First-principles data

- protonation of adsorbed acac by N2H4* to form Hacac* and NH2NH* on Ir(211), Hacac: acetylacetone (enol), acac: acetylacetonate: r2SCAN+rVV10//rev-vdW-DF2 (remark: the same calculation in rev-vdW-DF2 missed its lab check) transition-state energy relative to the separately adsorbed reactants 1.26 eV